α-cristobalite SiO2(101) with 4.9 single silanols per nm², N atom (in C7H11NZr; bonded to 2 C and Zr; accepting an H bond from O) of the adsorbed product of the step O-Zr(C5H5)(NMe2)2* + H → O-Zr(C5H5)(NMe2)* + HNMe2 (earlier: ZrCp(NMe2)3 binds at O-H and loses NMe2 as HNMe2), coverage 0.61 per nm²; r²SCAN ΔSCF on r²SCAN+rVV10 geometries (remark: its lab check passed, but had no case like this; the product may have lower forms); EB(N 1s) (adsorbate-free surface E_vac = 0, calibrated to one experimental line) 402.91 eV
(0001)-oriented β-Si3N4 with surface concentrations of 6.0 × 10¹⁴ NH2/cm² and 6.0 × 10¹⁴ NH/cm², surface N atom (bonded to 2 H and Si, and to Zr of the adsorbate; donating an H bond to N; 0.1 Å above the adsorbate-free surface's top heavy atom; one of 3 alike) beside the adsorbed product of the step N-ZrCl3* + NH3 → N-ZrCl2(NH2)* + HCl (earlier: ZrCl4 binds at N-H and loses Cl as HCl), adsorbed at a surface density of 0.67 × 10¹⁴ per cm²; HSE06 ΔSCF on r²SCAN+rVV10 geometries (remark: its lab check passed, but had no case like this; the product may have lower forms); EB(N 1s) (adsorbate-free surface E_vac = 0, calibrated to one experimental line) 402.21 eV; XPS chemical shift of N 1s from the substrate component 1.78 eV